Calculated properties

[r²SCAN+rVV10] clean c(4×4)α-reconstructed GaAs(001) surface, reaction Ga(C2H5)3(g) → Ga(C2H5)2* + C2H5* (dissociative adsorption; Ga(C2H5)2 goes to the As atom and C2H5 to the Ga atom) at the two atoms of one dimer (bare Ga and bare As), middle dimer of the dimer group, 1.28 nm² slab cell: length of the new Ga-As bond in the product = 2.48 Å, length of the new C-Ga bond in the product = 1.97 Å